Calculated properties

crystal  space group  system  functional  remark  result
clean (111) surface of platinum  -  Mo atom (in Cl3MoO; bonded to O and 3 Cl, and to Pt of the surface) of the adsorbed product of the step MoOCl4 → MoOCl3* + Cl*, adsorption density 0.94 nm⁻²  PBEsol ΔSCF on r2SCAN+rVV10 geometries  its lab check passed, but had no case like this; the program warned about the relaxation's electronic state; its calibration, in a metal, may not carry over; the product may have lower forms; about the mean of a spin-split line; less sure for a transition metal in a compound  core-level Mo 3d5/2 binding energy (from the Fermi level, calibrated to one measured line) 229.18 eV
cubic PtAl2  Fm-3m  fluorite structure, (111)[-1-12] shear, other stress components relaxed  RPBE  not checked against measurements; in r2SCAN an instability sets in before the peak  engineering shear strain at the peak stress 12.1 %
aminated monoclinic HfO2(001) (bridging NH2: 3.8 nm⁻², bridging OH: 3.8 nm⁻²)  -  C atom (bonded to H and 2 C) of intact adsorbed hexafluoroacetylacetone (enol), adsorption density 0.95 nm⁻²  PBEsol ΔSCF on r2SCAN+rVV10 geometries  not checked against measurements; the surface is metastable, as it has a lower form; at best metastable, as a reacted form is lower; a bond of the surface opens  core-level C 1s binding-energy shift (relative to C bonded to H and 2 C in gaseous Hhfac) -2.76 eV
gaseous Cr(C6H6)(CO)2  -  name: (benzene)dicarbonylchromium  ωB97M-V//ωB97X-D3(BJ)  not checked against measurements; a ground state's spin is unsure  vertical ionization energy 6.43 eV; adiabatic ionization energy 5.93 eV; adiabatic electron affinity 0.76 eV
bare TiN (100) substrate  -  surface Ti atom (bonded to 5 N, and to Al of the adsorbate; 0.1 Å below the adsorbate-free surface's top heavy atom) beside the adsorbed product of the step AlMe2Cl → AlMeCl* + Me*, adsorption density 0.86 nm⁻²  RPBE ΔSCF on r2SCAN+rVV10 geometries  its lab check passed, but had no case like this; the program warned about the relaxation's electronic state; its calibration, in a metal, may not carry over; the product may have lower forms  core-level Ti 2p3/2 binding energy (from the Fermi level, calibrated to one measured line) 454.61 eV
gaseous AlFCl2  -  name: dichlorofluoroaluminium  G0W0@ωB97X-D3(BJ)//ωB97X-D3(BJ)  not checked against measurements  binding energy of occupied level 8 (counted from the highest, with levels of like energy grouped) 25.7 eV; binding energy of occupied level 9 (counted from the highest, with levels of like energy grouped) 36.9 eV
Si2H6* dissociation to 2 SiH3* on the Si termination of CoSi2(111), precovered with 9.9 Cl per nm²  -  supercell area of 1.12 nm²  r2SCAN+rVV10//rev-vdW-DF2  the same calculation in rev-vdW-DF2 missed its lab check on clean surfaces' barriers; the layer has a lower arrangement that the search missed; the surface itself rearranges; the layer rearranges into a higher form than its reference, and a lower one may exist; may include a further rebuilding of the surface; no saddle, and the path may rise further  energy of the proposed path's top relative to the gas-phase reactant 4.18 eV
cubic Y2O3  Ia-3  zirconium-fluorine pair (Zr_{Y}–F_{O}), charge -1, spin 1/2, on the Y site with 6 O at a mean 2.28 Å, about C1 symmetry, nucleus: O with 4 Y at 2.22 to 2.30 Å, 4.07 Å from the atom with the most spin  r2SCAN on HSE06 geometries  -  quadrupole coupling eQVzz/h of ¹⁷O 0.99 MHz; net spin on the atom (in its Voronoi cell) 0.069 electrons
clean (0001) surface of AlN with aluminum adatoms in a 2×2 pattern  -  neutral Y atom on Al's site, cell area 1.00 nm²  HSE06-D3(BJ)//r2SCAN+rVV10  includes a rearrangement of the surface; its k-points omit Γ, so the gap may be too wide  calculated gap of the thin slab with its surface states (with Y in the top atomic layer (a threefold site)) 1.97 eV; highest occupied level of the slab (with Y in the top atomic layer (a threefold site), relative to vacuum) -4.54 eV; lowest unoccupied level of the slab (with Y in the top atomic layer (a threefold site), relative to vacuum) -2.57 eV; calculated gap of the thin slab with its surface states (with Y in the third atomic layer) 1.72 eV; highest occupied level of the slab (with Y in the third atomic layer, relative to vacuum) -4.52 eV; lowest unoccupied level of the slab (with Y in the third atomic layer, relative to vacuum) -2.79 eV
the reaction H2O* + Cl* → HCl* + OH* on Al-terminated NiAl(100)  -  -  optB88-vdW//rev-vdW-DF2  the same calculation in rev-vdW-DF2 missed its lab check; freeing the products takes more than this barrier; a lower minimum lies just before the saddle; no saddle, and the path may rise further; a reactant or product has no intact minimum  energy of the proposed path's top above the separately adsorbed reactants 0.75 eV
tetragonal (P42/nmc) ZrO2 with Ge on 3.12% of the cation sites and Ti on 3.12% of the cation sites  -  stress-free, one quasi-random Zr30GeTiO64 cell  DFT (PBEsol)  the same calculation in r2SCAN+rVV10 missed its lab check  energy relative to the polar Pca21 phase -0.5 meV per formula unit
hexagonal TaN  P-6m2  sodium replacing tantalum, Δμ_i ≤ 0 and vacancy E_f ≥ 0 as the only bounds on the rich limits, no limits from other compounds  r2SCAN meta-GGA  not checked against measurements; a structure wasn't relaxed in its final electronic state  solution energy (Ta-rich, Na from bulk Na) 3.68 eV; solution energy (N-rich, Na from bulk Na) 1.03 eV
ZrO2(-111) (monoclinic, fluorinated surface, 18.0 F/nm²)  -  reaction Zr* + 4 F* + Hhfac(g) → Zr vacancy + ZrF3(hfac)(g) + HF(g) at a top Zr atom (originally bonded to 6 F; already out on the surface, 6.4 Å from its lattice site), for a reconstructed variant of the surface, lateral cell area 1.33 nm²  RPBE//r2SCAN+rVV10  r2SCAN+rVV10 missed its lab check on which materials etch; the surface has many rebuilt forms, and lower ones may exist; the surface is metastable, as it has a lower form  overall reaction energy per atom removed 1.14 eV
Rh(hfac)(CO)2 adsorbed on Rh(211) precovered with 1.1 hfac per nm²  -  1.78 nm² cell, hfac: hexafluoroacetylacetonate  rev-vdW-DF2  -  shortest bond from adsorbate Rh to surface Rh 2.75 Å; shortest bond from adsorbate C to surface Rh 1.95 Å; shortest bond from adsorbate O to surface Rh 2.21 Å; Rh-C bond length within the adsorbate 2.02 Å; longest C-O bond length within the adsorbate 1.38 Å; longest Rh-O bond length within the adsorbate 2.31 Å
bare Cu(111)  -  C atom (bonded to 3 H and C; one of 2 alike) of intact adsorbed SiH3(NEt2), coverage 1.14 per nm²  r2SCAN on r2SCAN+rVV10 geometries  -  Bader charge of C (ground state) -0.01 e; range of the initial-state C 1s shifts over the like atoms (highest less lowest) 0.08 eV
the gas-phase protolysis Ta(CH3)3Cl2 + PH3 → Ta(CH3)3(PH2)Cl + HCl  -  -  transition-state theory with Eckart tunneling on PBE0-D3(BJ)//ωB97X-D3(BJ)  the same calculation in ωB97M-V missed its lab check on rates  log10 of the rate constant in cm³ molecule⁻¹ s⁻¹ (100 °C, high-pressure limit) -31.7; log10 of the rate constant in cm³ molecule⁻¹ s⁻¹ (200 °C, high-pressure limit) -27.8; log10 of the rate constant in cm³ molecule⁻¹ s⁻¹ (300 °C, high-pressure limit) -25.2; log10 of the rate constant in cm³ molecule⁻¹ s⁻¹ (400 °C, high-pressure limit) -23.3
O interstitial in amorphous In-Zn-O (In:Zn = 5:1)  -  site whose q = 0 relaxed structure is a peroxide, In–O distances 2.13 and 2.21 Å to one O and 2.14, 2.33 and 2.63 Å to its partner  HISS  a learned potential made the glass; not checked against measurements, and a related check on crystals missed; a single hole may be bound too weakly; one site in one model; includes a lasting rearrangement of the glass  transition level below conduction band (0/-1) 0.32 eV
rutile GeO2  P42/mnm  Fe on Ge's site, charge +1, spin 3/2, about D2h symmetry, nucleus: Ge with 6 O at 1.86 to 1.90 Å, 2.89 Å from the atom with the most spin, mean of 2 alike  PBEsol on HSE06 geometries  not a gapped ground state in this method; the isotropic part lacks core polarization  isotropic ⁷³Ge hyperfine coupling a -1.71 MHz; axial ⁷³Ge hyperfine coupling b (A∥ = a + 2b) -0.23 MHz
(La, Mo) co-doped monoclinic Hf0.5Zr0.5O2 (P21/c) with 12.5% La and 6.25% Mo on the cation sites  -  fully relaxed, single Hf13Zr13La4Mo2O64 SQS  r2SCAN+rVV10  the monoclinic phase is strongly distorted  monoclinic angle 96.5 degrees; volume per cation site 36.40 Å³
Al2O3 layer on the (0001) surface of GaN  -  Ga atom (bonded to 2 O at 1.90 to 2.04 Å and 2 N at 1.92 to 1.93 Å; bonded to the added O; 0.8 Å into the GaN from the interface at the Ga face (0001) of GaN) at an N vacancy with added O (charge +1; 1.5 Å into the GaN from the interface at the Ga face (0001) of GaN) in a stack  r2SCAN ΔSCF on HSE06 geometries  atoms' shifts narrowly missed their lab check; one small model of the interface; the glass has partly ordered  core-level Ga 2p binding-energy shift (relative to the same atom without the defect) 0.89 eV
Ir(111) surface with a 1/4 ML (2×2) oxygen overlayer in fcc hollow sites  -  O atom (bonded to H and C, and to Ir of the surface; donating an H bond to O) of intact adsorbed tBuOH, adsorption density 0.98 nm⁻²  r2SCAN on r2SCAN+rVV10 geometries  -  Bader charge of O (ground state) -1.15 e; Bader charge of O (with the core hole, counting its charge) -0.77 e; adsorbate's gain of Bader electrons with the core hole (which overstates the charge transfer) 0.31
clean (110) surface of tungsten  -  F atom (bonded to 3 W of the surface; one of 2 alike) of reacted SF4 (split into S (on W) and 4 × F (on W)), adsorption density 0.88 nm⁻²  PBEsol ΔSCF on r2SCAN+rVV10 geometries  not checked against measurements; other products may be lower  core-level F 1s binding-energy shift (relative to F bonded to S in gaseous SF4, a mean over 4 such atoms, after adding the adsorbate-free surface's work function) -3.96 eV
P vacancy-F complex in the near-interface region of coherent In0.5Ga0.5As on (001) InP  -  2.3 Å from interface 1 on the InP side  HSE06 hybrid DFT  one site in one model; its depth differs with its charge; this method missed its lab check  isotropic In-115 hyperfine coupling of the atom with the most spin (charge state -1) 3270.8 MHz
amorphous multicomponent oxide with In, Ga and Zn cations in a mole ratio of 3:1:1  -  O atom (bonded to 2 In and 2 Zn; 3.75 Å from the defect) at an O vacancy (charge +2; the missing O was bonded to 2 In, 1 Ga and 1 Zn; nearest metals Zn at 2.3 Å, In at 2.5 Å, In at 2.7 Å, Ga at 2.9 Å and In at 3.1 Å)  r2SCAN meta-GGA  such values missed their lab check; a learned potential made the glass  quadrupole coupling C_Q of ¹⁷O 2.93 MHz; field-gradient asymmetry η 0.21